Simulation summary

compound & space group & case & theory & remark & result \\
\hline
AlSiCN & P3m1 & -1.2% biaxial strain in the (0001) plane & r²SCAN & - & E$_{strain}$ 5.374 meV/atom; average in-plane normal stress (+ tensile, − compressive) -7.058 GPa \\
CdSnSb2 & I-42d & +2.4% biaxial strain in the (100) plane & HSE & - & E$_{strain}$ 7.712 meV/atom; average in-plane normal stress (+ tensile, − compressive) 1.254 GPa \\
chalcopyrite silver gallium ditelluride & - & -2.25% uniaxial strain along [110], other dimensions held & GGA-PBEsol & - & E$_{strain}$ 3.846 meV/atom; σ (uniaxial, tension positive) -1.863 GPa \\
GaAl$_{2}$N$_{2}$P & No. 8 & +1.2% biaxial strain in the (100) plane & r²SCAN & - & E$_{strain}$ 3.599 meV/atom; average in-plane normal stress (+ tensile, − compressive) 3.629 GPa \\
elemental nitrogen & No. 15 & +2% uniaxial strain along [001] & rev-vdW-DF2 & - & E$_{strain}$ 0.356 meV/atom; σ (uniaxial, tension positive) -0.044 GPa \\
Ba$_{3}$MoO$_{6}$ & No. 12 & +2% biaxial strain in the (010) plane, other dimensions held & r2SCAN+D3(BJ) & - & E$_{strain}$ 9.344 meV/atom; average in-plane normal stress (+ tensile, − compressive) 4.223 GPa \\
cubic Pt$_{3}$Al & - & -1.2% biaxial strain in the (001) plane & PET-OMAD-S (machine-learned potential) & - & E$_{strain}$ 4.002 meV/atom; average in-plane normal stress (+ tensile, − compressive) -3.797 GPa \\
calcium indium oxide & No. 63 & +0.5% biaxial strain in the (100) plane & BLYP & - & E$_{strain}$ 0.581 meV/atom; average in-plane normal stress (+ tensile, − compressive) 1.332 GPa \\
alpha-silver gallate & No. 166 & -2% biaxial strain in the (0001) plane & LAK & - & E$_{strain}$ 10.57 meV/atom; average in-plane normal stress (+ tensile, − compressive) -6.448 GPa \\
Ge$_{4}$Sn$_{2}$S$_{4}$TeSe & No. 8 & -1.5% biaxial strain in the (001) plane & GGA-PBEsol & - & E$_{strain}$ 3.577 meV/atom; average in-plane normal stress (+ tensile, − compressive) -1.784 GPa \\
ordered Cd$_{0.5}$Zn$_{0.5}$Te & No. 26 & +4.5% shear strain between [100] and [001] & Stillinger-Weber (force field) & - & E$_{strain}$ 3.551 meV/atom; shear component of the stress tensor 0.828 GPa \\
NaAlAsH & No. 186 & -2% uniaxial strain along [11-20] & PET-OMAD-S (machine-learned potential) & - & E$_{strain}$ 1.986 meV/atom; σ (uniaxial, tension positive) -1.689 GPa \\
K$_{2}$MgH$_{3}$F & No. 71 & +2% biaxial strain in the (001) plane & PET-MAD-S 1.6 (machine-learned potential) & - & E$_{strain}$ 2.662 meV/atom; average in-plane normal stress (+ tensile, − compressive) 1.320 GPa \\
ordered W$_{0.5}$Mo$_{0.5}$S$_{2}$ & No. 187 & -3% uniaxial strain along [11-20], other dimensions held & GFN1-xTB (tight binding) & doubtful: it relaxed to a cell whose proportions differ from the given one's by over 8% & E$_{strain}$ 9.316 meV/atom; σ (uniaxial, tension positive) -6.013 GPa \\
Na$_{3}$InI$_{2}$Cl$_{4}$ & No. 2 & +3% biaxial strain in the (001) plane & GGA-PBEsol & - & E$_{strain}$ 4.288 meV/atom; average in-plane normal stress (+ tensile, − compressive) 0.744 GPa \\
Nb1 O10 P2 Sb1 & P4mm & +0.8% biaxial strain in the (001) plane & PET-MAD-S 1.6 (machine-learned potential) & - & E$_{strain}$ 1.663 meV/atom; average in-plane normal stress (+ tensile, − compressive) 2.878 GPa \\
magnesium selenide & No. 136 & +1.6% biaxial strain in the (100) plane & r²SCAN & - & E$_{strain}$ 1.379 meV/atom; average in-plane normal stress (+ tensile, − compressive) 0.587 GPa \\
WAlO4 & C2/m & +0.5% biaxial strain in the (010) plane & PET-OMat-S+D3(BJ) (machine-learned potential) & doubtful & E$_{strain}$ 0.610 meV/atom; average in-plane normal stress (+ tensile, − compressive) 1.913 GPa \\
NbCoSi & F-43m & +4.5% uniaxial strain along [111] & PET-OMat-S (machine-learned potential) & - & E$_{strain}$ 21.15 meV/atom; σ (uniaxial, tension positive) 9.868 GPa \\
W$_{3}$SiGe$_{5}$ & No. 5 & +3.6% shear strain between [001] and [010] & r2SCAN+D3(BJ) & - & E$_{strain}$ 6.757 meV/atom; shear component of the stress tensor 4.140 GPa \\
MgZn$_{5}$S$_{4}$Se$_{2}$ & No. 156 & +1% biaxial strain in the (0001) plane & optPBE-vdW & - & E$_{strain}$ 1.490 meV/atom; average in-plane normal stress (+ tensile, − compressive) 1.190 GPa \\
MgPbSn2Te4 & P2/m & +4.5% biaxial strain in the (001) plane & PET-MAD-S 1.6 (machine-learned potential) & - & E$_{strain}$ 23.00 meV/atom; average in-plane normal stress (+ tensile, − compressive) 2.590 GPa \\
ordered In$_{0.6}$Ga$_{0.4}$P$_{0.4}$Sb$_{0.6}$ & No. 160 & +1% uniaxial strain along [0001] & HSE & - & E$_{strain}$ 0.892 meV/atom; σ (uniaxial, tension positive) 0.991 GPa \\
InGa$_{3}$As$_{3}$N & No. 6 & +1.2% uniaxial strain along [001] & r2SCAN+D3(BJ)-ATM & - & E$_{strain}$ 1.185 meV/atom; σ (uniaxial, tension positive) 1.544 GPa \\